Calculated properties

Q: What does harmonic transition-state theory on r2SCAN+rVV10//rev-vdW-DF2 give for the reaction Ru(acac)2(CO)2* + O* → Ru(acac)(CO)2* + CH3C(O)2CHC(CH3)O* on Ru(10-11) (acac: acetylacetonate) (remark: the same calculation in rev-vdW-DF2 missed its lab check on barriers; the saddle is only one stage's, and another may be higher; the barrier may be far too high, as the path may not begin at the reactant's lowest pose; DFT didn't follow the whole path)?
A: The lg(kf/s⁻¹) at 200 °C, site-normalised, unit coverages is -10.3, the lg(kf/s⁻¹) at 300 °C, site-normalised, unit coverages is -6.3, the lg(kf/s⁻¹) at 400 °C, site-normalised, unit coverages is -3.5 and the log10 of the site-normalized backward rate constant in s⁻¹ at unit coverages, 300 °C is -7.2.

Task: estimate the harmonic transition-state theory on RPBE//rev-vdW-DF2 result for the reaction AlCpI2* → AlI2* + (Cp)* on Al/Cu-terminated η2-CuAl(001) (axes b < c < a) (remark: an adsorbate's ring lies on the surface, and has nearly left its metal).
Answer: log₁₀ of the forward rate constant kf (s⁻¹) at 200 °C 2.3, log₁₀ of the forward rate constant kf (s⁻¹) at 300 °C 4.2 and log₁₀ of the forward rate constant kf (s⁻¹) at 400 °C 5.6

Q: What does harmonic transition-state theory on RPBE//rev-vdW-DF2 give for the decomposition of surface-bound SiCl4 to surface-bound SiCl3 and Cl on Si-terminated CoSi2(111) bearing a Cp precoverage of 3.4 per nm² (slab area 1.49 × 10⁻¹⁴ cm² per cell) (remark: the barrier may be too high, as the path starts above the reactants' lowest state; the surface itself rearranges; the layer rearranges into a higher form than its reference, and a lower one may exist; the search may have missed a lower arrangement of the layer; the barrier may be too low, as DFT didn't follow the whole path; may be too fast, as any rise to the separated fragments isn't counted; the reactant is unbound in this method, so this means little)?
A: The log₁₀ of the forward rate constant kf (s⁻¹) at 200 °C is -8.0, the log₁₀ of the forward rate constant kf (s⁻¹) at 300 °C is -4.3 and the log₁₀ of the forward rate constant kf (s⁻¹) at 400 °C is -1.6.

Q: What does harmonic transition-state theory on r2SCAN+rVV10//rev-vdW-DF2 give for the reaction Mo((CH3)3CN)2Cl2* → Mo((CH3)3CN)Cl2* + (CH3)3CN* on Mo(110) precovered with 11.4 H per nm² (slab area 1.75 × 10⁻¹⁴ cm² per cell) (remark: the same calculation in rev-vdW-DF2 missed its lab check on clean surfaces' barriers; may be too fast, as any rise to the separated fragments isn't counted)?
A: The log₁₀ of the forward rate constant kf (s⁻¹) at 200 °C is 4.9, the log₁₀ of the forward rate constant kf (s⁻¹) at 300 °C is 6.1, the log₁₀ of the forward rate constant kf (s⁻¹) at 400 °C is 6.9 and the log10 of the reactive sticking coefficient at 300 °C, neglecting site blocking by the layer is 0.0.

Task: estimate the harmonic transition-state theory on r2SCAN+rVV10//rev-vdW-DF2 result for the reaction Ir(cod)(Cp)* → Ir(cod)* + (Cp)* on Ir(211) precovered with 7.7 O per nm² (1.82 nm² cell, cod: 1,5-cyclooctadiene) (remark: the same calculation in rev-vdW-DF2 missed its lab check on clean surfaces' barriers; DFT didn't follow the whole path; may be too fast, as any rise to the separated fragments isn't counted).
Answer: log₁₀ of the forward rate constant kf (s⁻¹) at 200 °C 2.7, log₁₀ of the forward rate constant kf (s⁻¹) at 300 °C 4.4 and log₁₀ of the forward rate constant kf (s⁻¹) at 400 °C 5.6

Task: estimate the harmonic transition-state theory on RPBE//rev-vdW-DF2 result for decomposition of SiH3CH3* to CH3* + SiH3* on t-MoSi2(112) with Si termination and a precoverage of 19.4 Mo/nm² (slab area 1.24 × 10⁻¹⁴ cm² per cell) (remark: an adsorbed state may be short-lived; it may split as it lands).
Answer: log₁₀ of the forward rate constant kf (s⁻¹) at 200 °C 5.7, log₁₀ of the forward rate constant kf (s⁻¹) at 300 °C 6.8 and log₁₀ of the forward rate constant kf (s⁻¹) at 400 °C 7.7

Task: estimate the harmonic transition-state theory on r2SCAN+rVV10//rev-vdW-DF2 result for the reaction NiCp(NO)* + H* → Ni(NO)* + CpH* on Si-terminated NiSi2(111) precovered with 7.8 H per nm² (1.15 nm² cell) (remark: the same calculation in rev-vdW-DF2 missed its lab check on clean surfaces' barriers; the layer rearranges into a higher form than its reference, and a lower one may exist; the surface itself rearranges; DFT didn't follow the whole path; may be too fast, as any rise to the separated fragments isn't counted).
Answer: lg(kf/s⁻¹) at 200 °C, site-normalised, unit coverages 0.9, lg(kf/s⁻¹) at 300 °C, site-normalised, unit coverages 3.0 and lg(kf/s⁻¹) at 400 °C, site-normalised, unit coverages 4.4

Task: estimate the harmonic transition-state theory on rev-vdW-DF2 result for SiH3Cl(ads) → SiH3(ads) + Cl(ads) on Mo3Si(110) (Si termination, I precoverage 5.9 nm⁻²) (slab area 1.35 × 10⁻¹⁴ cm² per cell) (remark: this method missed its lab check on clean surfaces' barriers).
Answer: log₁₀ of the forward rate constant kf (s⁻¹) at 200 °C -3.2, log₁₀ of the forward rate constant kf (s⁻¹) at 300 °C -0.9, log₁₀ of the forward rate constant kf (s⁻¹) at 400 °C 0.8 and log10 of the reactive sticking coefficient at 300 °C, neglecting site blocking by the layer -14.0

Task: estimate the harmonic transition-state theory on optB88-vdW//rev-vdW-DF2 result for the reaction H2O* → OH* + H* on Rh(111) precovered with 2.5 Me-amd per nm² (1.57 nm² cell, Me-amd: N,N'-dimethylacetamidinate) (remark: the same calculation in rev-vdW-DF2 missed its lab check on clean surfaces' barriers).
Answer: log₁₀ of the forward rate constant kf (s⁻¹) at 200 °C 3.0, log₁₀ of the forward rate constant kf (s⁻¹) at 300 °C 4.3, log₁₀ of the forward rate constant kf (s⁻¹) at 400 °C 5.3 and log10 of the site-normalized backward rate constant in s⁻¹ at unit coverages, 300 °C 6.0

Q: What does harmonic transition-state theory on RPBE//rev-vdW-DF2 give for NH3_ads + F_ads → NH2_ads + HF_ads on the Al-terminated D023-ZrAl3(110) surface (remark: a lower minimum lies just before the saddle)?
A: The lg(kf/s⁻¹) at 200 °C, site-normalised, unit coverages is -3.4, the lg(kf/s⁻¹) at 300 °C, site-normalised, unit coverages is -0.6 and the lg(kf/s⁻¹) at 400 °C, site-normalised, unit coverages is 1.3.

Q: What does harmonic transition-state theory on r2SCAN+rVV10//rev-vdW-DF2 give for the reaction HI* + O* → OH* + I* on Si-terminated Mo5Si3(110) (remark: the same calculation in rev-vdW-DF2 missed its lab check on barriers)?
A: The lg(kf/s⁻¹) at 200 °C, site-normalised, unit coverages is 10.1, the lg(kf/s⁻¹) at 300 °C, site-normalised, unit coverages is 10.5, the lg(kf/s⁻¹) at 400 °C, site-normalised, unit coverages is 10.9 and the log10 of the site-normalized backward rate constant in s⁻¹ at unit coverages, 300 °C is -0.1.

Q: What does harmonic transition-state theory on optB88-vdW//rev-vdW-DF2 give for the reaction Ni(CH3NC(CH3)NCH2)* → Ni* + CH3NC(CH3)NCH2* on Ni/Si-terminated NiSi(010) (axes b < a < c) (remark: the same calculation in rev-vdW-DF2 missed its lab check on barriers; the barrier may be far too high, as the top wasn't joined to the reactant; no saddle, as the path falls straight to the products)?
A: The log₁₀ of the forward rate constant kf (s⁻¹) at 200 °C is 8.0, the log₁₀ of the forward rate constant kf (s⁻¹) at 300 °C is 8.6, the log₁₀ of the forward rate constant kf (s⁻¹) at 400 °C is 9.1 and the log10 of the site-normalized backward rate constant in s⁻¹ at unit coverages, 300 °C is 8.7.

Task: estimate the harmonic transition-state theory on optB88-vdW//rev-vdW-DF2 result for AlH(CH3)2* → AlH(CH3)* + CH3* on Al-terminated RuAl(100) with 11.2 CO nm⁻² preadsorbed (slab area 1.07 × 10⁻¹⁴ cm² per cell) (remark: the same calculation in rev-vdW-DF2 missed its lab check on clean surfaces' barriers; an adsorbed state may be short-lived; the layer rearranges into a higher form than its reference, and a lower one may exist; the barrier may be too low, as DFT didn't follow the whole path).
Answer: log₁₀ of the forward rate constant kf (s⁻¹) at 200 °C -11.7, log₁₀ of the forward rate constant kf (s⁻¹) at 300 °C -7.7 and log₁₀ of the forward rate constant kf (s⁻¹) at 400 °C -5.0

Q: What does harmonic transition-state theory on optB88-vdW//rev-vdW-DF2 give for the reaction Mo(NH2)(CO)4* → Mo(CO)4* + NH2* on Mo/N-terminated β-Mo2N(001) (remark: the same calculation in rev-vdW-DF2 missed its lab check on barriers; a ligand is bound by another atom than usual)?
A: The log₁₀ of the forward rate constant kf (s⁻¹) at 200 °C is 5.0, the log₁₀ of the forward rate constant kf (s⁻¹) at 300 °C is 6.5 and the log₁₀ of the forward rate constant kf (s⁻¹) at 400 °C is 7.6.

Task: estimate the harmonic transition-state theory on r2SCAN+rVV10//rev-vdW-DF2 result for Si2H6* → 2 SiH3* over I-covered, Si-terminated NbSi2(10-12) at an I density of 5.2 nm⁻² (slab area 1.53 × 10⁻¹⁴ cm² per cell) (remark: the same calculation in rev-vdW-DF2 missed its lab check on clean surfaces' barriers; the surface itself rearranges; an adsorbed state may be short-lived; the layer rearranges into a higher form than its reference, and a lower one may exist; no saddle, and the path may rise further).
Answer: log₁₀ of the forward rate constant kf (s⁻¹) at 200 °C -8.0, log₁₀ of the forward rate constant kf (s⁻¹) at 300 °C -4.9 and log₁₀ of the forward rate constant kf (s⁻¹) at 400 °C -2.6

Task: estimate the harmonic transition-state theory on RPBE//rev-vdW-DF2 result for dmap dissociation from adsorbed AlH(dmap) on Al-terminated Ni2Al3(10-11) (dmap: 1-dimethylamino-2-propoxide) (remark: DFT didn't follow the whole path).
Answer: log₁₀ of the forward rate constant kf (s⁻¹) at 200 °C 3.8, log₁₀ of the forward rate constant kf (s⁻¹) at 300 °C 5.4, log₁₀ of the forward rate constant kf (s⁻¹) at 400 °C 6.6 and log10 of the site-normalized backward rate constant in s⁻¹ at unit coverages, 300 °C 4.5